formula, symmetry, functional, remark, result, measured
stannite Cu2ZnGeS4, I-42m, r2SCAN, -, ε_inf 8.12; lattice contribution to the permittivity ε_latt 2.34; refractive index 2.85; birefringence Δn 0.153; R (below Eg) 0.231; optical polarizability 24.9 Å³ per formula unit, "Cu2ZnGeS4 (phase not stated): electronic permittivity 6.3 (Sellmeier extrapolation to infinite wavelength, spectroscopic ellipsometry), refractive index 2.65 (at 886 nm, at photon energy 1.4 eV)"
alpha-Bi(SeO3)Cl, -, r2SCAN, -, na 1.921; refractive index for polarisation parallel to the b-axis 2.110; nc 2.025, -
BeGeAsP, Cc, r2SCAN + SOC, "The undoped crystal's own electrons and holes change the coefficient by 10 μV/K or more up to 10¹⁸ per cm³ at 900 K, and the second set's often at heavier doping and lower temperature too. Those values hang on the gap, and on giving electrons and holes the same relaxation time. r2SCAN usually makes a gap too narrow. HSE06 gives these bands a gap of 1.33 eV", relaxation-time-normalized electrical conductivity of the undoped crystal at 600 K 0.00061 ×10¹⁸ per Ω m s; relaxation-time-normalized electrical conductivity of the undoped crystal at 900 K 0.025 ×10¹⁸ per Ω m s, -
cubic AgGaCr4Se8, F-43m, r2SCAN, -, mean atomic volume 22 Å^3/atom, -